{"formula": "CaNb6Ga", "sg": "Pm-3", "xc": "DFT (r2SCAN)", "density [g/cm³]": 7.46, "energy above competing phases [meV/atom]": 448, "cohesive energy [eV/atom]": 5.14, "states at Fermi level [per eV per atom]": 1.30}
{"formula": "Sn3SbAs", "sg": "R-3m", "xc": "r2SCAN+rVV10", "density [g/cm³]": 6.79, "energy above competing phases [meV/atom]": 31, "cohesive energy [eV/atom]": 3.27, "states at Fermi level [per eV per atom]": 0.36}